First-principles data

crystal & symmetry & case & functional & remark & result \\
\hline
ferroelectric orthorhombic hafnium(IV) oxide & - & nearest-neighbor C$_{O}$–N$_{O}$ pair, charge 0, spin 1/2, on the O site with 4 Hf at a mean 2.18 Å and the O site with 4 Hf at a mean 2.18 Å, about C1 symmetry, nucleus: Hf with 6 O at 2.07 to 2.22 Å and 1 C at 2.37 Å, 2.37 Å from the atom with the most spin & PBEsol on HSE06 geometries & the electron may be partly the host's own & net spin on the atom (in its Voronoi cell) 0.064 electrons \\
4H-SiC & P63mc & C on Si's site next to Sc on Si's site, 4H polytype, charge 0, spin 1/2, on the hexagonal site of Si and the quasi-cubic site of Si, about Cs symmetry, nucleus: Sc with 4 C at 2.10 to 2.23 Å, part of the defect, 3.0 Å from the atom with the most spin & r2SCAN on HSE06 geometries & - & net spin on the atom (in its Voronoi cell) 0.008 electrons \\
monoclinic zirconium(IV) oxide & P2$_{1}$/c & nearest-neighbor F$_{O}$–Y$_{Zr}$ pair, charge -1, spin 1/2, on the O site with 3 Zr at a mean 2.09 Å, about C1 symmetry, nucleus: Zr with 6 O at 2.09 to 2.30 Å and 1 F at 2.18 Å, with the most spin & DD-PBE0 on HSE06 geometries & - & net spin on the atom (in its Voronoi cell) 0.324 electrons \\
HfZrO$_{4}$ (hafnium zirconate) & Pc & nearest-neighbor W$_{Hf}$–V$_{O}$ pair, polar orthorhombic phase, Hf and Zr in alternate (001) planes, charge +1, spin 1/2, on the O site with 2 Hf and 2 Zr at a mean 2.19 Å, about C1 symmetry, nucleus: Zr with 7 O at 2.02 to 2.27 Å, 3.44 Å from the atom with the most spin & r2SCAN on HSE06 geometries & - & net spin on the atom (in its Voronoi cell) 0.009 electrons \\
cubic gallium monophosphide & - & Ru$_{Ga}$ defect, charge -1, spin 1, about C3v symmetry, nucleus: Ga with 4 P at 2.37 to 2.38 Å, 3.73 Å from the atom with the most spin, mean of 3 alike & DD-PBE0 on HSE06 geometries & the ground state is unsure & net spin on the atom (in its Voronoi cell) 0.003 electrons \\
elemental silicon-I & - & nearest-neighbor Pt$_{Si}$–Li$_{i}$ pair, charge -1, spin 1, about Cs symmetry, nucleus: Si with 4 Si at 2.35 to 2.37 Å, 3.72 Å from the atom with the most spin, mean of 2 alike & HSE06 & the ground state is unsure; sensitive to the k-mesh & net spin on the atom (in its Voronoi cell) 0.041 electrons; net s spin on the atom (in its PAW sphere) 0.004 electrons; net p spin on the atom (in its PAW sphere) 0.008 electrons; net d spin on the atom (in its PAW sphere) 0.004 electrons \\